Simulation summary

Formula & Symmetry & System & Method & Remark & Result \\
\hline
(101)-oriented α-cristobalite SiO$_{2}$ with 4.9 single surface silanol groups per square nanometer & - & etch step (*O)3SiH + HCl(g) → (*O)2SiHCl + *OH (HCl breaking the Si-O back bond), A$_{cell}$ = 1.63 nm² & transition-state theory on HSE06-D3(BJ)//r2SCAN+rVV10 with a CCSD(T) cluster correction & r2SCAN+rVV10 missed its lab check on barriers & decadic logarithm of the barrier-crossing frequency per vacant site in s⁻¹ from the gas at 1 Torr and 25 °C -19.5; decadic logarithm of the barrier-crossing frequency per vacant site in s⁻¹ from the gas at 1 Torr and 250 °C -10.1; decadic logarithm of the barrier-crossing frequency per vacant site in s⁻¹ from the gas at 1 Torr and 600 °C -5.1; log₁₀ of the surface reaction rate constant k (s⁻¹) from the adsorbed state at 25 °C -17.1; log₁₀ of the surface reaction rate constant k (s⁻¹) from the adsorbed state at 250 °C -4.6; log₁₀ of the surface reaction rate constant k (s⁻¹) from the adsorbed state at 600 °C 2.0 \\
single Nb atom on free-standing monolayer 1H-MoS$_{2}$ with a single Mo vacancy & - & adsorbed state, 80-atom supercell of the sheet & r2SCAN+rVV10 & - & HOMO level, with the atom-side vacuum level as zero -6.11 eV; energy of the lowest unoccupied state referenced to the atom-side vacuum level -5.98 eV \\
interstitial O in amorphous In-Ga-Zn oxide (In:Ga:Zn = 4:1:1) & - & at a site where it rests at charge 0 as a peroxide ion, with O bonded to In at 2.12 Å, In at 2.29 Å, and O bonded to Ga at 2.07 Å, In at 2.17 Å, In at 2.49 Å & HSE06 (relaxed in HSE06) & a learned potential made the glass; not checked against measurements, and a related check on crystals missed; one site in one model; includes a lasting rearrangement of the glass & correlation energy U -0.58 eV \\
pristine TiN(100) & - & reaction Mo(PhEt)2 → Mo(PhEt)* + PhEt* (Mo(PhEt)2 = bis(ethylbenzene)molybdenum) at a full inhibitor layer of butylphosphonic acid (bound by BuPO3H2 → PC4H10O3* + ½ H2; 5.6 per nm²), lateral cell area 1.78 nm², under 10 Pa of gas & transition-state theory on rev-vdW-DF2//r2SCAN+rVV10 & not checked against measurements; a surface atom is drawn up, over an unknown barrier; from a constrained structure, not a true saddle; its electronic state is in doubt; the final products' energy is unknown; the inhibitors move aside, over an unknown barrier; with estimated vibrations & log10(r$_{net}$ / s⁻¹) per site at 150 °C, competing reactions neglected -131.0; log10(r$_{net}$ / s⁻¹) per site at 250 °C, competing reactions neglected -106.3; log10(r$_{net}$ / s⁻¹) per site at 350 °C, competing reactions neglected -89.5 \\
reactant complex of the gas-phase protolysis Ir(C2H4)2Cp + HI → Ir(C2H4)2I + CpH & - & calculated as a singlet & ωB97M-V//ωB97X-D3(BJ) & not checked against measurements & enthalpy minus the summed enthalpies of the isolated reactants, all at 298 K -26.9 kJ/mol \\
Cu & Fm-3m & vanadium (V, which isn't a vacancy) on Cu's site next to a vacancy of Cu, in the lowest form on its migration path & r2SCAN meta-GGA & - & solute local moment 2.0 Bohr magnetons; ΔM$_{tot}$ (defective minus pristine cell) 2.8 Bohr magnetons \\
single gas-phase pair of neutral Zn and Os atoms & - & energies in the center-of-mass system, collision at zero impact parameter, lowest state found & scalar-relativistic LDA & not checked against measurements & classical turning point at 300 eV 0.875 angstrom; classical turning point at 1000 eV 0.657 angstrom; classical turning point at 3000 eV 0.4843 angstrom \\
gas-phase ion-pair formation e⁻ + GaMe(SH) → Ga(SH)⁺ + CH3⁻ + e⁻ & - & - & CCSD(T)//ωB97X-D3(BJ) & not checked against measurements & reaction threshold energy from thermochemistry at 0 K 10.00 eV \\
the gas-phase reaction SiH2(NMe2)2 → SiH2(NMe2) + NMe2 & - & - & ωB97M(2)//PBE0-D3(BJ) & not checked against measurements & ΔH$_{diss}$(298 K) of the bond 394.8 kJ/mol \\
β-gallium(III) oxide & - & N atom occupying an O lattice site, O site surrounded by 3 Ga atoms averaging 1.87 Å away, m$_{tot}$(q = +2) = 1 μB, m$_{tot}$(q = +1) = 0 μB, q = +2 not in its ground-state configuration & HISS & the carrier changes its orbital on the way; the host also self-traps holes; such barriers missed their lab check, and real ones can be far lower & classical barrier for hole capture at charge state +1 (configuration-coordinate diagram) 0.15 eV; Marcus-theory energy barrier to hole capture, initial charge +1 0.12 eV \\
hydroxylated m-HfO$_{2}$(-111) with 2.3 terminal and 2.3 bridging OH groups per nm² & - & band of the O-H stretch of hydrogen-bonded OH bonded to two Hf (the lower in wavenumber of 2 such; one mode per cell) at the reacting site after the step O-H* + Hf(OMe)4 → O-Hf(OMe)3* + MeOH, 1.3 nm² per periodic cell & rev-vdW-DF2 & the product may have lower forms & average length of the stretching bonds 1.003 angstrom \\
Si(001)-(2×1), otherwise clean, 1 subsurface Ge atom under the site & - & reaction BH2* → BH* + H* (decomposition of an adsorbed fragment; the group's H moves to a surface Si atom that is three or more bonds from its site, and its B atom bonds to a surface Si atom that is two bonds from its site) at the two atoms of one dimer (Si-BH2 and Si-H), in-plane supercell area 2.36 nm² & rev-vdW-DF2//r2SCAN+rVV10 & not checked against measurements; the surface rearranged as it relaxed & reaction energy to the product at the most stable site found -0.65 eV \\
Pca2₁ HfO$_{2}$ with 3.12% Ba on cation sites, compensated by vacancies on 1.56% of O sites & - & polar-phase (111) in-plane lattice, ε$_{∥}$ = +1%, this phase in its lowest-energy epitaxial orientation, single quasirandom Hf$_{31}$BaO$_{63}$ supercell & r2SCAN+rVV10 & not checked against measurements & shortest lattice parameter of the pseudocubic cell 5.041 angstrom; b$_{pc}$ (a$_{pc}$ ≤ b$_{pc}$ ≤ c$_{pc}$) 5.084 angstrom; largest pseudocubic lattice parameter 5.277 angstrom \\
bare Ge(111)-(2×2) surface with adatoms & - & reaction SiH3CH3(g) → SiH2CH3* + H* (dissociative adsorption; SiH2CH3 goes to the Ge rest atom and H to the Ge adatom) at an adatom and the nearest rest atom (bare Ge and bare Ge), in-plane supercell area 1.66 nm² & RPBE//r2SCAN+rVV10 & not checked against measurements & adsorption energy before reaction, E(adsorbed) − E(separated) 0.14 eV; reaction energy ΔE, separated reactants → product -0.18 eV \\
amorphous InGaZnO4 of low density (5.53 g/cm³) & - & O atom (bonded to 1 In, 1 Ga and 1 Zn; to 2 In, 1 Ga and 1 Zn without the defect; 2.94 Å from the defect) at an O vacancy holding two H (charge +2; as one H on metal and a hydroxyl; the missing O was bonded to 1 In and 2 Ga; nearest metals Ga at 1.7 Å, In at 2.2 Å, Ga at 2.5 Å, Zn at 3.0 Å and Ga at 3.5 Å) & r2SCAN meta-GGA & such values missed their lab check; a learned potential made the glass & ¹⁷O quadrupole coupling constant (C_Q) 4.16 MHz; EFG tensor asymmetry 0.33 \\
K2SnBi & Pbcm & r2SCAN structure, axes c < a < b & r2SCAN + Boltzmann transport with a constant relaxation time & this method missed its lab check on Hall coefficients for a constant mean free path; without dispersion, so weakly bound layers or chains may lie too far apart; a component's sign depends on the scattering that is assumed; so anisotropic that a polycrystal's value can lie far from the mean; numerically unsure, as it hardly conducts in one direction & ordinary low-field Hall coefficient R$_{H}$ for B ∥ a at 295 K (negative for electrons) -9.40 ×10⁻¹⁰ m³/C; ordinary low-field Hall coefficient R$_{H}$ for B ∥ b at 295 K (negative for electrons) 42.5 ×10⁻¹⁰ m³/C; ordinary Hall resistivity per unit field ρ$_{H}$/B at 295 K for weak B along c (negative for electron-like conduction) -265 ×10⁻¹⁰ m³/C; orientationally averaged weak-field ordinary Hall coefficient at 295 K -77.4 ×10⁻¹⁰ m³/C \\
TaN–monoclinic HfO$_{2}$–TaN junction with all three layers (001)-oriented & - & mean line of the regular Ta atoms inside the electrode in a stack & PBEsol on r2SCAN geometries & one small model of the interface; the stack has a lower, rebuilt form & σ(ΔE$_{B}$) over atoms for Ta 4f (initial state) 0.22 eV \\
aqueous conversion of [Ga(C2H4NO2)(H2O)4]²⁺ (octahedral, singlet, ligand bound by 1 amine N and 1 carboxyl O) to [Ga(C2H5NO2)(OH)(H2O)3]²⁺ (octahedral, singlet, ligand bound by 1 amine N and 1 carboxyl O, protonated at carboxyl O) & - & balanced by liquid water; ligand, in any protonation state: glycinate & PBE0-D3(BJ)/SMD//B3LYP-D4 with no outer waters & not checked against measurements & ΔG°(25 °C) 22.6 kJ/mol \\
a-In–Ga–Zn–O with cation ratio In:Ga:Zn = 1:3:2 & - & Zn atom (bonded to 3 O; to 4 O without the defect; 1.80 Å from the defect) at an O vacancy (charge 0; the missing O was bonded to 2 Ga and 1 Zn; nearest metals Ga at 1.6 Å, Ga at 1.7 Å, Zn at 1.8 Å, Ga at 3.7 Å and Zn at 3.9 Å) & r2SCAN meta-GGA & such values missed their lab check; a learned potential made the glass & ⁶⁷Zn C_Q 9.1 MHz; EFG tensor asymmetry 0.34 \\
SiHMe3 adsorbed on Ru(0001), with a full layer of H in fcc hollows & - & coverage 0.99 per nm², intact & r2SCAN+rVV10 & not checked against measurements & adsorption energy E$_{ads}$ (negative = exothermic) -0.38 eV \\
amorphous Al2O3 with 7.2 OH per nm², carrying the product of MoCl5 → MoCl4* + Cl* (with one of the surface's O pulled off it and onto the Mo in the product's settled form, so that the unit has no bond to the surface) & - & reaction MoOCl4* + H2 → MoHOCl3* + HCl, 1.11 nm² cell & optB88-vdW//r2SCAN+rVV10 & not checked against measurements; one patch of a glass that a learned potential made; the precursor's own reaction is doubtful; the slab has a lower form & energy barrier with respect to the adsorbed state 1.01 eV; E$_{TS}$ relative to the separated reactants 0.93 eV; E(adsorbed products) − E(separated reactants) 0.82 eV; ΔE$_{rxn}$ (separated reactants → separated products) 1.38 eV; gaseous product desorption energy 0.57 eV \\
BOC(CH$_{3}$)(CHC(CH$_{3}$)(O))* → acac* + B* on the Ni(111) surface & - & acac: acetylacetonate & harmonic transition-state theory on RPBE//rev-vdW-DF2 & - & log10(k$_{f}$/s⁻¹) at 200 °C -5.4; log10(k$_{f}$/s⁻¹) at 300 °C -2.1; log10(k$_{f}$/s⁻¹) at 400 °C 0.2; log10 of the backward rate constant in site⁻¹ s⁻¹ at 300 °C and unit coverages 8.3 \\
gas-phase reaction Hf(CH3)2Cp2 + cyclo[OSiH2OSiH2OSiH2OSiH2] → Hf(OSiH2OSiH2OSiH2OSiH2CH3)(CH3)Cp2 & - & second reactant: a molecular model of a siloxane ring of four Si; surface modeled: silica & ωB97M-V//ωB97X-D3(BJ) & - & κ$_{Eckart}$ (highest TS, 100 °C) 1; κ$_{Eckart}$ (highest TS, 200 °C) 1; κ$_{Eckart}$ (highest TS, 300 °C) 1; κ$_{Eckart}$ (highest TS, 400 °C) 1 \\
Ti substituting for Hf at the 180° domain wall on (100) in ferroelectric orthorhombic (Pca2_1) Hf$_{0.5}$Zr$_{0.5}$O$_{2}$ & - & with the tetragonal pattern reversed and the polar layers in register, cations ordered in planes that alternate along c, charge 0, defect at (0, 0, 0) of the non-polar parent's cell, one defect per 51 Å² of wall & r2SCAN+rVV10 & not checked against measurements; the wall slides freely from some places; the wall is held partway through a step, so it depends on the defects' spacing & E$_{bind}$ (defect–wall, positive when attractive) 0.118 eV \\